DFT results

Calculations on CsGeSbI6 (space group P312, #149) (at a pressure of 2 GPa) with GGA-PBEsol yield a computed E_gap of 1.88 eV. Calculations on MnNb2O6 (manganese niobate) (space group C2/m, #12) with MS2 yield a net magnetic moment μ of 0.56 μB per atom.